Simulation summary

OsSc3C4 in Immm / r²SCAN+rVV10 / max. plasma freq. 5.14 eV
Ir4TbB4 in P4_2/n / r²SCAN+rVV10 / max. plasma freq. 3.59 eV / ratio of the largest to the intermediate principal plasma frequency 2.1